First-principles data

Q: What does GGA-PBEsol give for hafnium zirconium nitride (Hf2ZrN) (Cmmm)?
A: The density of electronic states g(E) within roughly 0.4 eV on either side of the Fermi level is 0.527 states/eV per atom.

Q: What does r2SCAN+SOC give for Sc substituting for Ta in TiTaMo2 (P4/mmm) (1 in 8)?
A: The substitution energy E_sub is 1.46 eV.

Q: What does GGA-PBEsol give for a neutral Al interstitial in Pt3Cu2Al10 (C2/m) (45-atom cell)?
A: The density of electronic states g(E) within roughly 0.4 eV on either side of the Fermi level is 0.329 states/eV per atom.

Task: estimate the SevenNet-l3i5 (machine-learned potential) result for La2C2O (C2/c).
Answer: volume 18.9 Å³/atom

Q: What does r²SCAN give for TiSbP3 (Pm)?
A: The volume is 18.9 Å³/atom.

Q: What does HSE give for the (110) surface of Hf3Zr2C2N3 (I4mm) (4.6 Å film)?
A: The density of electronic states g(E) within roughly 0.2 eV on either side of the Fermi level is 0.337 states/eV per atom.

Task: estimate the PBEsol+SOC result for CoPt2Pd (R-3m).
Answer: magnetization M 0.72 μB per atom

Q: What does r²SCAN give for molybdenum zirconium nitride (MoZr2N3) (P2_1/m)?
A: The average distance d_avg from Mo to the 6 nearest atoms is 2.269 Å.

Q: What does RS-DDH give for molybdenum bismuth fluoride (MoBiF6) (R-3)?
A: The theoretical maximum gap around the Fermi energy is 4.724 eV, the theoretical energy of the lowest unoccupied state relative to the highest occupied state is 4.724 eV and the largest on-site spin moment is 2.022 μB.

Q: What does PBE0 give for Mg3SeTe2 (Cc)?
A: The theoretical maximum gap around the Fermi energy is 3.810 eV and the theoretical energy of the lowest unoccupied state relative to the highest occupied state is 3.810 eV.

Q: What does PET-OMat-S (machine-learned potential) give for Mo_Si in diamond cubic Si (site fraction 1/54)?
A: The substitution energy E_sub is 3.23 eV.

Task: estimate the GGA-PBEsol result for a Pb4SSe2Te(11-20) slab (R3m) (4.3 Å thin film).
Answer: electron affinity (EA) 3.33 eV

Q: What does PET-OMat-S (machine-learned potential) give for Zn substituting for Cu in Hf4PdCu (Cmmm) (1 in 6)?
A: The substitution energy E_sub is -0.12 eV.

Q: What does HSE give for the Ni-Pt-Al compound Ni5PtAl2 (I4/mmm)?
A: The density of electronic states g(E) within roughly 0.4 eV on either side of the Fermi level is 0.208 states/eV per atom, the spin polarization near E_F is -7.49 %, the largest on-site spin moment is 0.646 μB and the ΔH_mix relative to Ni3Al (Pm-3m) and Pt3Al (Pm-3m) is -48.97 meV/atom.

Task: estimate the GGA-PBEsol result for neutral V_Hf in Sn2HfSiO8 (I-4m2) (48-atom supercell).
Answer: net spin magnetization integrated over the cell 4 μB and largest on-site spin moment 0.380 μB

Task: estimate the r2SCAN+D4 result for a β-BiF3(100) slab (13.0 Å thin film).
Answer: electron affinity (EA) 2.68 eV